DFT-r2SCAN run on MgV6O15 in Cm, (100) facet, O-terminated, with O and O beneath finished: work function = 6.38 eV